Computed values

Task: estimate the r2SCAN result for tetragonal ordered Cs0.5K0.5Cl (space group P4/mmm) (remark: doubtful: the cell and its end members may not have kept one structure).
Answer: mixing enthalpy with respect to Pm-3m CsCl and Pm-3m KCl 39.50 meV atom⁻¹